| formula | space group | case | functional | remark | ⁹¹Zr dipolar hyperfine term T (A∥ = a_iso + 2T) [MHz] |
|---|---|---|---|---|---|
| ordered Hf0.5Zr0.5O2 | Pc | N substitutional on O paired with a La substitutional on Hf, polar orthorhombic phase, Hf and Zr in alternate (001) planes, charge +1, spin 1/2, on the O site with 2 Hf and 2 Zr at a mean 2.19 Å, about C1 symmetry, nucleus: Zr with 7 O at 2.00 to 2.38 Å and 1 N at 2.15 Å, 2.15 Å from the atom with the most spin | HSE06 | this charge is never the stable one; the isotropic part lacks core polarization | -0.48 |
| monoclinic zirconium(IV) oxide | P21/c | Ti substitutional on Zr paired with a Sc substitutional on Zr, charge 0, spin 1/2, about C1 symmetry, nucleus: Zr with 7 O at 2.06 to 2.26 Å, 2.26 Å from the atom with the most spin | HSE06 | a lower, rearranged state exists; the isotropic part lacks core polarization | 0.44 |